DFT results

crystal	symmetry	method	computed electronic band gap [eV]
Ti3NbGe4	Pmmm	SCAN	0.0